Computed values

HSE06 run on KMnF3 (P21/m), (001) surface, 8.8 Å film (remark: not the ground state) finished: electron affinity = 1.84 eV
optB86b-vdW run on MoP2 (Cmc21), Cr substituting for Mo, 1 in 12 (remark: doubtful: it includes the strain energy of another functional's geometry) finished: substitution energy = 0.59 eV